First-principles data

PuAgNaCl$_{5}$ (C2/c)
functional: r²SCAN+U
mean atomic volume: 29.7 A^3/atom

Ra$_{2}$IBrF$_{2}$ (P4mm)
functional: r²SCAN+rVV10
electron effective mass m*: 0.48 mₑ

Y$_{2}$TbRb$_{3}$S$_{6}$ (C2/m)
functional: r²SCAN+rVV10
energy separation between the two highest valence bands: 0.00 eV

Hf$_{4}$CS$_{5}$ (C2/m)
functional: DFT (r2SCAN)
product of resistivity and electron mean free path along the least favourable axis: 58.4 ×10⁻¹⁶ Ω m²

PaHg$_{2}$Cs$_{3}$Se$_{6}$ (C2/m)
functional: r²SCAN+rVV10
energy above the ground-state hull: 55 meV/atom
E$_{coh}$: 3.37 eV/atom
mass density: 6.16 g cm⁻³
ΔH$_{f}$ (incl. SOC): -1.137 eV/atom

KCa$_{2}$(HPO$_{4}$)(H$_{2}$PO$_{4}$)$_{3}$·2H$_{2}$O (P1)
functional: DFT (r2SCAN)
electron effective mass at 16° from the b axis: 0.52 mₑ
electron mass 11° off the a-axis: 0.53 mₑ
electron effective mass at 7° from the normal to the ab plane: 0.61 mₑ

InNi$_{2}$Dy$_{2}$ (Cmmm)
functional: DFT (r2SCAN)
bulk modulus K: 86 GPa

EuHP$_{4}$O$_{12}$ (P$\bar{1}$)
functional: r²SCAN shifted to the HSE06 gap
refractive index (589 nm, nearly ⊥ bc plane): 1.55
refractive index for 589 nm light polarised at an angle of 41° to the b-axis: 1.56
refractive index for 589 nm light polarised at an angle of 49° to the b-axis: 1.60